With r2SCAN, we obtain for an Au atom occupying a Co lattice site (next to 6 Co, 2 Pd and 4 Pt) in Co$_5$Pt$_2$Pd in I4/mmm, no. 139 (1/20 substitution) a density of states within about 0.4 eV of the Fermi level of 0.797 states/eV per atom, a spin polarisation near the Fermi level of -67.24 % and a largest spin moment on one atom of 2.174 μB.
Calculations on a neutral missing Y atom (next to 7 Ga and 1 Zn) in Y$_3$ZnGa$_2$ in P$\bar{3}$m1, no. 164 (36-atom supercell, referenced to the pure elements) with HSE06 (remark: doubtful: it includes the strain energy of another functional's geometry) yield a defect formation energy of 1.76 eV.
Calculations on Ru substituting for Zn in Zn2SiO4 in I-42d (1 in 16) with PBEsol (remark: doubtful: a missing or small moment may come from starting with too little spin, or none) yield a net spin moment of the cell of 2 μB.
Calculations on CoGaGe in F$\bar{4}$3m, no. 216 with PET-OMat-S (machine-learned potential) yield a bulk modulus of 113 GPa.
Calculations on the (10-10) surface of Y2PtAs2 in P63mc (14.7 Å film) with HSE06 yield a work function of 3.35 eV.
Calculations on the (100) BeAs$_2$ surface in P2$_1$/c, no. 14 (8.4 Å thin film) with HSE06 yield an electron affinity of 3.68 eV.
Calculations on a neutral missing Ti atom (site 3 of 3) in HfWTi$_3$C$_5$ in R3m, no. 160 (40-atom supercell, referenced to the pure elements) with PET-OMAD-S (machine-learned potential) yield a defect formation energy of 9.02 eV.
Calculations on neutral Si on the Rh site in ScRhCuSi$_2$ in I$\bar{4}$m2, no. 119 (25-atom supercell, referenced to the pure elements) with r2SCAN yield a defect formation energy of 2.03 eV.
Calculations on the (001) cadmium diarsenide surface in P2$_1$/c, no. 14 (4.1 Å thin film) with HSEsol yield a calculated band gap of 1.05 eV. In experiments on bulk CdAs2 (I4122), the band gap is 1.0 eV (approximate value, crystalline).
Calculations on the (100) Cu$_2$Ge$_3$O$_8$ surface in C2/m, no. 12 (14.4 Å thin film) with r2SCAN+D3(BJ) (remark: not the ground state) yield a largest spin moment on one atom of 0.709 μB.
With Hartree-Fock, we obtain for MgV$_2$O$_5$ in Cmcm, no. 63 a net moment of 0.25 μB per atom.
With LDA, we obtain for a Ni atom occupying a Co lattice site in PtCoO$_2$ in R$\bar{3}$m, no. 166 (x_Ni = 25%) a spin polarisation near the Fermi level of 26.15 %, a net spin moment of the cell of 1.288 μB and a largest spin moment on one atom of 0.842 μB.